First-principles data

Task: estimate the DFT-r2SCAN result for Au7Fe2Nb (P4/mmm, no. 123).
Answer: crystallographic density D_x 15.85 g/cc, decomposition energy ΔE_d (compound minus competing phases) 41 meV/atom, cohesive energy 3.98 eV per atom and N(E_F) 0.49 per eV per atom

Q: What does DFT-r2SCAN give for C2MoTa2 (P4/nmm, no. 129)?
A: The crystallographic density D_x is 13.25 g/cc, the cohesive energy is 7.91 eV per atom and the N(E_F) is 0.439 per eV per atom.